According to LAK on r2SCAN geometries, a Zn atom (bonded to 4 O; 3.66 Å from the defect) at an O vacancy holding two H (charge 0; as two H on metals; the missing O was bonded to 4 Zn; nearest metals Zn at 1.9 Å, Zn at 1.9 Å, Zn at 2.3 Å, Zn at 2.4 Å and Zn at 3.1 Å) in amorphous In-Zn oxide (In:Zn = 1:5) (remark: such values missed their lab check; a learned potential made the glass) has a ⁶⁷Zn quadrupolar coupling constant C_Q of 16.1 MHz.
At the HSE06 on r2SCAN geometries level, a Zn atom (bonded to 4 O; 3.88 Å from the defect) at an O vacancy holding one H (charge -1; as H on metal; the missing O was bonded to 1 Ga and 3 Zn; nearest metals Zn at 1.8 Å, Zn at 1.9 Å, Ga at 2.3 Å, Zn at 2.4 Å and Zn at 3.3 Å) in amorphous gallium zinc oxide with an atomic Ga:Zn ratio of 1:2 (remark: such values missed their lab check; a learned potential made the glass; metals trap two of the electrons, and in HSE06 such forms are almost never as stable as charge +1; includes a lasting rearrangement of the glass) shows a ⁶⁷Zn quadrupolar coupling constant C_Q of 9.6 MHz.
At the LAK on r2SCAN geometries level, a Zn atom (bonded to 5 O; 2.48 Å from the defect) at interstitial H (charge -1; as a hydroxyl; nearest metals Zn at 2.5 Å, In at 2.8 Å, Zn at 2.9 Å, Zn at 3.1 Å and In at 3.1 Å) in amorphous In-Zn oxide (In:Zn = 1:2) (remark: such values missed their lab check; a learned potential made the glass; it may ionize in a larger cell; metals trap two of the electrons, and in HSE06 such forms are almost never as stable as charge +1) shows a ⁶⁷Zn quadrupolar coupling constant C_Q of 10.5 MHz.
According to LAK on r2SCAN geometries, a Zn atom (bonded to 5 O; to 4 O without the defect; 2.74 Å from the defect) at interstitial H (charge -1; as a hydroxyl; nearest metals Zn at 2.5 Å, Zn at 2.6 Å, Zn at 2.7 Å, Zn at 2.8 Å and Zn at 2.9 Å) in amorphous gallium zinc oxide with an atomic Ga:Zn ratio of 1:5 (remark: such values missed their lab check; a learned potential made the glass; metals trap two of the electrons, and in HSE06 such forms are almost never as stable as charge +1; includes a lasting rearrangement of the glass) has a ⁶⁷Zn quadrupolar coupling constant C_Q of 22.2 MHz.